Simulation summary

[r2SCAN with spin-orbit coupling] BaOsGe3 [I4mm]: mean spin splitting at the Fermi level in r2SCAN = 145 meV
[r2SCAN with spin-orbit coupling] Bi3Hf2Ni2 [R3m]: mean spin splitting at the Fermi level in r2SCAN = 116 meV
[r2SCAN with spin-orbit coupling] AgPtTe3 [R3m]: mean spin splitting at the Fermi level in r2SCAN = 142 meV
[r2SCAN with spin-orbit coupling] BaPt3Ge [P4mm]: mean spin splitting at the Fermi level in r2SCAN = 157 meV
[r2SCAN with spin-orbit coupling] HfNiBi [P63mc]: mean spin splitting at the Fermi level in r2SCAN = 50 meV
[r2SCAN with spin-orbit coupling] CsAgPb3 [I4mm]: mean spin splitting at the Fermi level in r2SCAN = 239 meV
[r2SCAN with spin-orbit coupling] Ir2Li3Sn3 [R3m]: mean spin splitting at the Fermi level in r2SCAN = 95 meV
[r2SCAN with spin-orbit coupling] InS4Ta2 [Pmm2]: mean spin splitting at the Fermi level in r2SCAN = 140 meV